Simulation summary

1. Ag3PS4 (Pmn2_1), Zr(Ag) (site 1 of 2), 1 out of 12: GGA-PBEsol (remark: doubtful: the moment doesn't fit the electron count, so bands are partly filled on this k-mesh) total spin magnetic moment of the cell 0.676 μB, highest spin moment of any atom 0.111 μB
2. Ta3Nb2VC6 (C2/m): GGA-PBEsol formation enthalpy -0.62 eV atom⁻¹